orthorhombic MnBaGe [Amm2, orthorhombic]
functional: r2SCAN
density ρ: 5.35 g/cm3
signed distance to the hull of all other phases (positive above): 79 meV atom⁻¹
atomization energy per atom: 3.51 eV/atom
DOS(E$_F$): 0.29 per eV per atom

cubic Cs$_2$TiF$_6$ (caesium hexafluorotitanate) [Fm$\bar{3}$m, cubic]
functional: HSE06
formation energy: -3.4 eV/atom

hexagonal PdBaS$_3$ [P6$_3$/mmc, hexagonal]
functional: HSE06
calculated E$_g$: 0.7 eV

NaI [F-43m]
functional: HSE06
calculated direct band gap: 4.77 eV
density ρ: 2.74 g/cm3
experiment: NaI (Fm-3m): band gap = 5.9 eV, density = 3.67 g/cm³ (undoped)

TiH [Fm-3m]
functional: r2SCAN
density ρ: 4.07 g/cm3
atomization energy per atom: 3.87 eV/atom
DOS(E$_F$): 0.78 per eV per atom

RaBaTh2O6 [Fm-3m]
functional: HSE06
calculated direct band gap: 4.49 eV
density ρ: 8.00 g/cm3
signed distance to the hull of all other phases (positive above): 78 meV atom⁻¹

monoclinic CdNaCsO$_2$ [P2$_1$/c, monoclinic]
functional: r2SCAN
calculated direct band gap: 1.87 eV

Mn4As3O [Pm]
functional: r2SCAN
highest magnetic moment on any atom: 3.53 Bohr magnetons
magnetization: 0.00 T
absolute value of the spin polarization at E$_F$: 0.0 %
energy of the lowest non-ferromagnetic order relative to the ferromagnetic state: -55 meV per magnetic atom

Na2Li2BaTe3 [P4mm]
functional: HSEsol
formation energy: -1.3 eV/atom

CuMgO2 [P4/mmm]
functional: r2SCAN+rVV10
formation energy: -1.6 eV/atom

orthorhombic AgFeO$_2$ (silver iron oxide) [Pna2$_1$, orthorhombic]
functional: PBE
formation energy: -0.8 eV/atom

V3O7 [I-4]
functional: PBE
highest magnetic moment on any atom: 0.49 Bohr magnetons
magnetization: 0.00 T
energy of the lowest non-ferromagnetic order relative to the ferromagnetic state: -17 meV per magnetic atom

Ba2CoN2 [I4/mmm]
functional: PBE
magnetic moment per atom: 0.0 μB/atom

cubic Ru$_3$ScB [Pm$\bar{3}$m, cubic]
functional: PBE
magnetic moment per atom: 0.0 μB/atom

RbNiO2 [I-42d]
functional: r2SCAN+U
density ρ: 4.56 g/cm3
signed distance to the hull of all other phases (positive above): 48 meV atom⁻¹

monoclinic RuLi$_2$O$_4$ [Pc, monoclinic]
functional: r2SCAN
highest magnetic moment on any atom: 0.81 Bohr magnetons
magnetization: 0.00 T
energy of the lowest non-ferromagnetic order relative to the ferromagnetic state: -5 meV per magnetic atom